Calculated properties

Within optB88-vdW//rev-vdW-DF2, *CH3OH → *CH3O + *H on CH2CHCHCH2*-precovered Ru(0001), 2.0 CH2CHCHCH2* nm⁻² (1.02 nm² cell) (remark: the same calculation in rev-vdW-DF2 missed its lab check on clean surfaces' barriers; any barrier to entering the layer is left out) is found to have an energy of the transition state relative to the gas-phase reactant of -0.04 eV. the Mo((CH3)3CN)2(N(CH3)2)2* → Mo((CH3)3CN)2(CH3NCH2)(N(CH3)2)* + H* step on Mo(321) with a preadsorbed CH3 layer of 5.4 nm⁻² (1.67 nm² cell) was studied in RPBE//rev-vdW-DF2 (remark: the barrier may be far too high, as the path may not begin at the reactant's lowest pose; the layer rearranges into a higher form than its reference, and a lower one may exist; the search may have missed a lower arrangement of the layer), where its energy of the transition state relative to the gas-phase reactant equals 5.40 eV.